Simulation summary

At the r2SCAN+D3(BJ) level, GeH3BCl5PPb (P21/m, #11) (at 1 gigapascals) shows a lattice parameter a of 8.262 Å, a lattice parameter b of 6.832 Å, a lattice constant c of 10.41 Å, a D_calc of 2.906 g cm⁻³, a nearest-neighbor distance averaged over all atoms of 1.899 Å and a mean distance between the lead site and the 4 closest atoms of 2.435 Å. According to rVV10, C12H12Cl4AgN2 (P-1) (on the lattice of C12H12Cl4CuN2) (remark: doubtful: a missing or small moment may come from starting with too little spin, or none) has a density of electronic states g(E) within roughly 0.4 eV on either side of the Fermi level of 0.084 states/eV per atom. At the DFT-r2SCAN level, RbIF6 (R-3m) shows a calculated direct band gap of 4.309 eV. According to PET-MAD-S 1.6+D3(BJ) (machine-learned potential), LuSbO4 (I41/amd, #141) has a frequency of the lowest Γ-point optical mode (negative values denote imaginary frequencies) of 43.88 cm^-1. According to DFT-PBEsol, PdInSn (R3m) has a volume per atom of 21 Å3/atom. According to PET-OMat-S (machine-learned potential), NiFe8Pt (Cmmm, #65) has a compression modulus of 164 GPa. At the DFT-r2SCAN level, TaGe (P63/mmc, #194) shows a density of electronic states g(E) within roughly 0.2 eV on either side of the Fermi level of 0.832 states/eV per atom. At the HSE12s level, Fe7Co (I4/mmm, #139) shows a density of electronic states g(E) within roughly 0.2 eV on either side of the Fermi level of 0.404 states/eV per atom, a DOS spin polarization near E_F of -53.75 % and a largest on-site spin moment of 3.118 μ_B. According to DFT-HSE06, CuAgAsO3 (Pc) has a calculated direct band gap of 2.612 eV. At the DFT-PBEsol level, CsOsF6 (R-3m, #166) shows a compression modulus of 15 GPa. At the PET-OMat-S (machine-learned potential) level, RuNi2Pt2Pd (P4/mmm, #123) ((001) in-plane biaxial strain of -2%) shows a volume per atom of 14 Å3/atom. According to PBE+U, Cs2CrV2O8 (Pba2, #32) has a net magnetization of 0.2 μ_B/atom.